First-principles data

Task: estimate the r2SCAN+rVV10 with HSE06 band edges result for cubic Ar(111) grown on rhombohedral GeSb₂Te₄(0001).
Answer: valence offset (film less substrate) -6.37 eV and conduction offset (film less substrate) 3.81 eV

Task: estimate the r2SCAN+rVV10 with HSE06 band edges result for P-3m1 CaI2(0001) on Pnnm InS(010).
Answer: valence offset (film less substrate) -0.197 eV and conduction offset (film less substrate) 2.19 eV

Q: What does r2SCAN+rVV10 with HSE06 band edges give for Pm-3m KZnF3(110) on R3c BiFeO3(11-20)?
A: The valence offset (film less substrate) is -1.90 eV and the conduction offset (film less substrate) is 1.10 eV.

Q: What does r2SCAN+rVV10 give for Fm-3m AgCl(100) on C2221 BaNb2O6(001), fit 2?
A: The work of separation is 0.759 J/m², the shortest distance across is 2.21 Å and the interface dipole is 1.18 eV.

Task: estimate the r2SCAN+rVV10 result for R-3c Al2O3(0001) on P63/mmc GaS(0001).
Answer: work of separation 0.383 J/m², shortest distance across 2.73 Å and interface dipole 0.433 eV

Q: What does r2SCAN+rVV10 give for 1L-TeO₂/1L-SnS₂?
A: The binding energy is 13.5 meV/Å², the spacing is 3.12 Å and the interface dipole is -0.0300 eV.

Task: estimate the r2SCAN+rVV10 with HSE06 band edges result for 1L-PdSe₂/1L-ZrS₂ (remark: this method failed a lab check: barrier for holes).
Answer: hole barrier from the lower sheet into the upper -0.909 eV

Task: estimate the r2SCAN+rVV10 with HSE06 band edges result for Pnma MoO3(100) on P4/nmm SnO(001).
Answer: valence offset (film less substrate) -2.58 eV and conduction offset (film less substrate) 0.385 eV

Task: estimate the r2SCAN+rVV10 with HSE06 band edges result for a film of hexagonal MnSb(10-10) on cubic NaBr(110) (remark: this method failed a lab check: a barrier's change between two metals on one substrate).
Answer: electron barrier 2.05 eV and hole barrier 3.29 eV

Task: estimate the r2SCAN+rVV10 result for fluorite-type DyH₂(110) on top of cubic ZnS(110).
Answer: shortest distance across 2.69 Å and interface dipole -2.43 eV

Task: estimate the r2SCAN+rVV10 result for α-Al(100) on top of cubic ZnGa₂O₄(100), fit 4.
Answer: shortest distance across 1.77 Å

Task: estimate the r2SCAN+rVV10 result for cubic Laves phase ScNi₂(110) on top of orthorhombic PbZrO₃(100) (remark: this method failed a lab check: work of separation).
Answer: work of separation 2.86 J/m²

Task: estimate the r²SCAN result for Hf2Nb4SnC2P3 (P-6m2).
Answer: bulk modulus 181 GPa

Task: estimate the HSE06 + spin-orbit coupling result for Al0.8125Ga0.1875N/GaN on AlN(0001).
Answer: electron barrier from the first layer into the second -1.07 eV, calculated first layer's gap 5.18 eV and calculated second layer's gap 3.32 eV

Q: What does r2SCAN+rVV10 give for cubic TiN(100) on top of cubic CaF₂(110) (remark: this method failed a lab check: work of separation)?
A: The work of separation is 0.744 J/m².

Task: estimate the r2SCAN+rVV10 with HSE06 band edges result for PtSeTe on WS2.
Answer: electron barrier from the lower sheet into the upper 0.0416 eV

Task: estimate the r2SCAN+rVV10 with HSE06 band edges result for cubic CdF₂(111) grown on cubic Rb₂Se(111).
Answer: valence offset (film less substrate) -4.93 eV and conduction offset (film less substrate) -2.33 eV

Q: What does r²SCAN give for YRe4Si2 (P42/mnm)?
A: The formation energy is -0.52 eV per atom.

Task: estimate the r2SCAN+rVV10 result for tetragonal PbClF(001) on top of cubic GeTe(100).
Answer: work of separation 0.457 J/m², shortest distance across 2.95 Å and interface dipole 0.289 eV

Task: estimate the r2SCAN+rVV10 with HSE06 band edges result for a film of cubic BaNbO₃(110) on rhombohedral GaF₃(10-14) (remark: this method failed a lab check: a barrier's change between two metals on one substrate).
Answer: electron barrier 0.286 eV and hole barrier 7.48 eV

Task: estimate the r2SCAN+rVV10 result for the Nb(110)/polar orthorhombic hafnia-structured ZrO₂(110) interface (remark: this method failed a lab check: a work of adhesion's change between two substrates).
Answer: work of separation 2.13 J/m², work of adhesion (at most twice the metal's surface energy) 2.13 J/m² and contact angle 98.2 degrees

Task: estimate the r2SCAN+rVV10 result for CsCl-type NdCd(111) on top of hexagonal GaN(10-10), fit 2.
Answer: shortest distance across 2.32 Å and interface dipole -1.77 eV

Task: estimate the r2SCAN+rVV10 result for rock-salt MgO(100) on top of cubic GaN(100).
Answer: work of separation 1.33 J/m², shortest distance across 1.91 Å and interface dipole -1.23 eV

Task: estimate the r2SCAN+rVV10 with HSE06 band edges result for cubic SrF₂(111) grown on orthorhombic SrGd₂O₄(100), fit 3 (remark: 4f levels left out).
Answer: valence offset (film less substrate) -4.14 eV and conduction offset (film less substrate) -0.157 eV